Computed values

At the r2SCAN level, Na3AsS4 in I-43m shows a volume of 21.9 Å^3/atom.

At the r2SCAN level, BaPd5In2 in Immm shows a shortest Pd–In bond length of 2.62 angstrom and a shortest Ba–Pd bond length of 3.35 angstrom.

At the r2SCAN level, ScTi2In in Ama2 shows an avg. spin mag. moment per Sc (own + induced) of 0.55 Bohr magnetons.

At the r2SCAN+rVV10 shifted to the HSE06 gap level, Rb3VO3S in R3c shows an ordinary-ray index of refraction at a wavelength of 589 nm of 1.81 and an index of refraction for c-polarized light (589 nm) of 1.89.